{"compound": "bare monoclinic HfO2(001)", "system": "ordered monolayer of the carboxylic acid C12H25NO2 (R-COOH → RCOO* + H*, R = 11-aminoundecyl, H* on a surface anion), 2.53 molecules per nm², 2 per cell", "method": "rev-vdW-DF2", "remark": "this kind of calculation missed its lab check; includes a rearrangement of the surface", "SAM thickness (uncoated surface's top atom to molecules' top atom, H atoms excluded) [angstrom]": 8.7}
{"compound": "alpha-GaN", "system": "N–B defect pair (N(i)–B(Ga)), charge +2, Cs symmetry, local vibrational mode: the 5th highest of 11, mostly of atoms other than the defect's N and B", "method": "DFT-r2SCAN", "fraction of the mode's kinetic energy on one N atom 1.47 Å from the defect B atom": 0.26, "fraction of the mode's kinetic energy on one N atom 1.46 Å from the defect B atom": 0.26, "mode KE fraction on an N neighbour at 1.40 Å from the defect N (higher value of 2 such neighbours)": 0.18, "mode localization by kinetic energy fraction on the more weakly participating of 2 N neighbors 1.40 Å from the defect's N": 0.18, "mode kinetic energy fraction on the defect B": 0.07}
{"compound": "F-terminated wurtzite ZnO(10-10) with 11.9 F/nm²", "system": "ligand transfer F* + Zn(C2H5)2 → C2H5* + ZnF(C2H5), which hands C2H5 to a top Zn atom (originally bonded to 4 F and 1 O), surface unit cell of 1.34 nm²", "method": "RPBE//r2SCAN+rVV10", "remark": "r2SCAN+rVV10 missed its lab check on barriers; its electronic state is in doubt; other bonds change too; the saddle may be that of another motion; the surface is metastable, as it has a lower form", "activation energy Ea, referenced to the adsorbed state [eV]": 0.30}
{"compound": "Al,Gd-codoped t-HfO2 (P42/nmc) with 6.25% Al and 6.25% Gd on the cation sublattice and 3.12% of O sites vacant for charge compensation", "system": "unstressed, disorder represented by a single Hf28Al2Gd2O62 quasirandom cell", "method": "r2SCAN+rVV10", "remark": "the tetragonal cell is distorted, and is tetragonal only on average", "effective coordination of O atoms": 3.3, "mean bond length of oxygen atoms [angstrom]": 2.113}